{"compound": "gas-phase reaction YMe3 + NH3 → YMe2(NH2) + CH4", "method": "ωB97M(2)//PBE0-D3(BJ)", "remark": "not checked against measurements; the reactants first form a complex; the barrier from the reactants' complex may be much higher", "activation enthalpy at 298 K (one step, from separated reactants) [kJ/mol]": -62.6}
{"compound": "clean Si0.5Ge0.5(100)-p(2×2) with buckled dimers", "system": "(tert-butyl)phosphine adsorbed, 1.22 nm² cell", "method": "rev-vdW-DF2//r²SCAN+rVV10", "remark": "not checked against measurements; one random arrangement of the alloy", "molecular adsorption energy (negative if bound) [eV]": -1.52}
{"compound": "gas-phase dissociative electron attachment e⁻ + Ga(C5Me5)Me → Ga(C5Me5) + CH3⁻", "method": "ωB97M-V//ωB97X-D3(BJ)", "remark": "not checked against measurements", "thermochemical threshold energy at 0 K [eV]": 0.30}
{"compound": "β-Si3N4(10-10) slab terminated by 4.5 NH2 and 4.5 NH per square nanometer of surface", "system": "adsorbed product of the step N-H* + HfCl4 → N-HfCl3* + HCl, coverage 0.76 per nm²", "method": "r²SCAN on r²SCAN+rVV10 geometries", "remark": "the product may have lower forms", "shift of the vacuum level by the adsorbate (relative to the adsorbate-free surface) [eV]": 0.78}